- TiN(111) with a complete NH monolayer at the would-be N positions, adsorbed product of the step N-Ti(NEtMe)3* + NH3 → N-Ti(NH2)(NEtMe)2* + HNEtMe (earlier: Ti(NEtMe)4 binds at N-H and loses NEtMe as HNEtMe), at a coverage of 1.08/nm²: r2SCAN on r2SCAN+rVV10 geometries (remark: an idealized termination; the product may have lower forms) work function with the adsorbate 3.13 eV
- bare θ-TaN(0001), ending in Ta, reacted iPrOH (split into C3H7O (on Ta) and H (on Ta)), at a coverage of 1.12/nm²: r2SCAN on r2SCAN+rVV10 geometries (remark: the surface is metastable, as it has a lower form; other products may be lower) work function with the adsorbate 4.03 eV
- bare Mo(110), adsorbed product of the step CoCp2 → Co(C5H5)* + C5H5*, coverage 0.89 per nm²: r2SCAN on r2SCAN+rVV10 geometries (remark: the product may have lower forms) work function with the adsorbate 3.81 eV
- bare C54-phase TiSi2(001), reacted MoCl5 (split into Cl3Mo (on Si and Ti) and 2 × Cl (on Ti)), at a coverage of 0.64/nm²: r2SCAN on r2SCAN+rVV10 geometries (remark: the thin slab distorts; the surface is metastable, as it has a lower form; may be in another magnetic state; other products may be lower) work function with the adsorbate 5.13 eV